{"formula": "Ag3Al4CuLa2", "sg": "P-4m2", "case": "gallium-for-aluminum substitution (Ga_Al) (site 2 of 3), 5% Ga", "xc": "r²SCAN", "a-axis length [Å]": 4.429, "c [Å]": 10.59, "average distance from the dopant site to its 4 nearest neighbors [Å]": 2.636, "volumetric strain based on volume per atom [%]": -0.027}
{"formula": "BaCo2O3", "sg": "P2/m", "xc": "HSE06", "net spin moment [μB per atom]": 0.33}
{"formula": "BaMoO6W", "sg": "P312", "xc": "r²SCAN", "ρ [g/cm^3]": 6.112, "mean nearest-neighbour distance [Å]": 2.033, "a-axis length [Å]": 5.367, "c [Å]": 5.588, "average distance between W and its 6 nearest neighbours [Å]": 1.937, "average distance between Mo and its 6 nearest neighbours [Å]": 2.017}
{"formula": "CoPb3Zr5", "sg": "P63/mcm", "case": "copper-for-cobalt substitution (Cu_Co), 1 in 4", "xc": "r²SCAN", "DOS near EF (about ±0.4 eV) [states/eV per atom]": 0.826}
{"formula": "ordered Y3GaSe0.5S5.5", "sg": "Cm", "xc": "r²SCAN", "remark": "doubtful", "orientationally averaged effective hole mass (harmonic average) [m0]": 0.607}
{"formula": "La2O6ScTi (010) surface", "sg": "P21/c", "case": "11.3 Å film", "xc": "WC", "net spin moment [μB per atom]": 0.10}
{"formula": "Bi2Se2Te (100) surface", "sg": "Immm", "case": "6.4 Å film", "xc": "r²SCAN", "surface energy per unit area [J/m²]": 0.53}
{"formula": "Ba2GaSn6", "sg": "Fm-3m", "case": "(110) surface, 10.8 Å film", "xc": "GGA-PBEsol", "remark": "doubtful: the cell's symmetry or starting geometry may have kept it from a lower structure", "surface energy per unit area [J/m²]": 0.47}
{"formula": "ordered In0.625Ga0.375P0.125As0.875", "sg": "Pmm2", "case": "silicon-for-gallium substitution (Si_Ga) (next to 3 As and 1 P), 1 in 6", "xc": "HSE06", "calculated largest spacing between adjacent energy levels near the Fermi level [eV]": 0.444, "calculated E_gap (HOMO-LUMO) [eV]": 0.000}
{"formula": "NbO8V3", "sg": "Pm", "case": "neutral vacant vanadium site (Va_V) (site 1 of 3), 24-atom cell", "xc": "GGA-PBEsol", "mean outward relaxation of the nearest neighbours around the defect [Å]": 0.254, "maximum host-atom displacement [Å]": 0.623}
{"formula": "MgCN2", "sg": "R-3m", "case": "W substituting for Mg, 1 in 13", "xc": "LC-ωPBE", "remark": "doubtful: the run may have ended in a false, metastable or unconverged electronic or spin state", "calculated largest spacing between adjacent energy levels near the Fermi level [eV]": 2.929, "calculated E_gap (HOMO-LUMO) [eV]": 0.000}
{"formula": "BaLi2Nb2O7", "sg": "I4/mmm", "case": "neutral niobium self-interstitial (Nb_i), 24-atom cell", "xc": "HSE06", "remark": "doubtful", "net spin magnetization integrated over the cell [μB]": 0.000, "largest local magnetic moment (spin contribution) [μB]": 0.001}
{"formula": "FeGaMn2", "sg": "P4/mmm", "xc": "GGA-PBEsol", "a-axis length [Å]": 3.816, "c [Å]": 3.181}
{"formula": "cotunnite hafnium oxide", "case": "magnesium-for-hafnium substitution (Mg_Hf), 1 in 8", "xc": "HSE06", "remark": "doubtful: it includes the strain energy of another functional's geometry", "substitution energy E_sub [eV]": 8.16}
{"formula": "K3PdH5", "sg": "P4/mbm", "case": "neutral Pd vacancy, 36-atom cell", "xc": "HLE17", "calculated largest spacing between adjacent energy levels near the Fermi level [eV]": 3.485, "calculated E_gap (HOMO-LUMO) [eV]": 0.077}
{"formula": "Cl5CoLa4", "sg": "C2/m", "xc": "r²SCAN", "minimum nearest-neighbour distance [Å]": 2.384}